{"compound": "Li2GeIrO6", "space_group": "P2221", "method": "r2SCAN", "G [GPa]": 72, "modulus of elasticity [GPa]": 183}
{"compound": "La2ScN3", "space_group": "C2/m, monoclinic", "method": "r2SCAN", "E_f [eV/atom]": -1.67}
{"compound": "ZnNiCr4Te8", "space_group": "F-43m, cubic", "method": "r2SCAN", "atomic volume [A^3/atom]": 25.4}
{"compound": "BaAlSn3", "space_group": "P2/m, monoclinic", "method": "r2SCAN", "atomic volume [A^3/atom]": 31.2}
{"compound": "GaTa3N6", "space_group": "P21/m", "method": "r2SCAN", "atomic volume [A^3/atom]": 10.7}
{"compound": "BaLa2MnO6", "space_group": "Cmcm", "method": "r2SCAN+U", "atomic volume [A^3/atom]": 15.3}
{"compound": "Zn2HfGeO6", "space_group": "C2/m, monoclinic", "method": "r2SCAN", "magnetic moment [Bohr magnetons per atom]": 0.00}
{"compound": "Ag2Zn3O4", "space_group": "Pmmm, orthorhombic", "method": "r2SCAN", "atomic volume [A^3/atom]": 13.0}
{"compound": "TiCrGe", "space_group": "P4/nmm, tetragonal", "method": "r2SCAN", "bulk modulus [GPa]": 126}
{"compound": "FeVO3", "space_group": "Pna21, orthorhombic", "method": "r2SCAN+U", "G [GPa]": 61, "modulus of elasticity [GPa]": 166}
{"compound": "CsAg(NO3)F", "space_group": "P-6m2, hexagonal", "method": "r2SCAN", "crystal density [g/cm³]": 4.31, "decomposition energy (negative if stable) [meV/atom]": 42, "cohesive energy (E_coh) [eV/atom]": 3.59}
{"compound": "Hf3PtC2", "space_group": "P63/mmc, hexagonal", "method": "r2SCAN", "atomic volume [A^3/atom]": 14.7}